Computed values

Task: estimate the RPBE result for monoclinic AlNbO$_4$ (C2/m) (-0.5% uniaxial strain along [100]) (remark: doubtful).
Answer: hole effective mass (harmonic mean over directions) 3.193 mₑ

Task: estimate the r²SCAN+D3(BJ) result for CdSn3O4 (P4mm).
Answer: hole effective mass (harmonic mean over directions) 0.918 mₑ

Q: What does AM05 give for Sr$_2$ZrHfO$_6$ (Amm2) (at 2 GPa)?
A: The hole effective mass (harmonic mean over directions) is 1.273 mₑ.

Q: What does PBEsol give for Y4InN5 (Immm) (on the lattice of Sc4InN5) (remark: doubtful: the gap is so narrow that the bands may be inverted)?
A: The hole effective mass (harmonic mean over directions) is 0.471 mₑ.

Task: estimate the GLLB-SC result for CdMg$_3$S$_3$Te (P3m1) (+1% biaxial strain in the (0001) plane).
Answer: hole effective mass (harmonic mean over directions) 0.539 mₑ

Task: estimate the PBE result for SnPbZr$_2$O$_6$ (P4/mmm) (remark: doubtful).
Answer: hole effective mass (harmonic mean over directions) 0.460 mₑ

Q: What does RPBE give for ZrSi$_5$N$_8$ (I-4) (remark: doubtful)?
A: The hole effective mass (harmonic mean over directions) is 1.601 mₑ.

Task: estimate the LDA (VWN) result for B$_2$NP (R3m) (remark: doubtful: the gap is so narrow that the bands may be inverted).
Answer: hole effective mass (harmonic mean over directions) 0.305 mₑ